Computed values

| Compound | Symmetry | Case | Functional | Remark | Result |
|---|---|---|---|---|---|
| ordered Zr0.5Hf0.5N | P4/mmm, No. 123 | on the lattice of ZrTiN2 | PET-MAD-S 1.6 (machine-learned potential) | - | compression modulus 309 GPa |
| Hf3Zr3AlPb | R-3, No. 148 | - | SevenNet-l3i5 (machine-learned potential) | - | compression modulus 101 GPa |
| WSiC2 | P63mc, No. 186 | -1% biaxial strain in the (0001) plane | MACE-MPA-0 (machine-learned potential) | - | volume per atom 11.3 Å^3/atom |
| hexagonal WO3 | P6/mmm, No. 191 | at 3 GPa | PBEsol | - | (V − V_0)/V_0 -1.571 % |
| ordered In0.5Ga0.5N | P3m1, No. 156 | +0.5% uniaxial strain along [0001] | PBEsol | - | strain energy E_s 0.191 meV per atom; tension-positive uniaxial stress 1.323 GPa |
| B1 NbC | - | at 3 GPa | PBEsol | - | density of states N(E) averaged over approximately E_F ± 0.2 eV 0.356 states/eV per atom; average Fermi velocity 8.268 10⁵ m/s |
| NaCrGe2O6 pyroxene | - | - | r²SCAN | - | magnetization M 0.30 μB/atom |
| ordered InP0.5As0.5 | R-3m, No. 166 | - | PBEsol | - | mass density 6.489 g cm⁻³; mean nearest-neighbor separation 2.758 Å; a-axis length 3.911 Å; lattice parameter c 19.44 Å; mean distance d_avg of the 6 nearest atoms from the In site 2.780 Å |
| half-Heusler LiMgP | F-43m | +0.5% uniaxial strain along [110] | PBEsol | - | mass density 1.938 g cm⁻³; mean nearest-neighbor separation 2.582 Å; shortest P nearest-neighbour distance 2.582 Å; longest center-to-vertex distance in the P coordination polyhedron 2.593 Å; mean transverse strain ε_trans -0.096 % |
| SiO2 | P6222, No. 180 | -1% uniaxial strain along [0001] | r²SCAN | - | strain energy E_s 0.487 meV per atom; tension-positive uniaxial stress -1.033 GPa |
| Li2F | P-3m1, No. 164 | +1.6% uniaxial strain along [11-20] | SCAN | doubtful | density of states N(E) averaged over approximately E_F ± 0.2 eV 0.123 states/eV per atom |
| Na8InHg3Pb4 | P-6m2, No. 187 | +3% biaxial strain in the (0001) plane | LDA | - | volume per atom 27.6 Å^3/atom |